When BaCaLa2S5 (I4/mcm) is calculated with DFT (r2SCAN), the E_form is -2.35 eV/atom.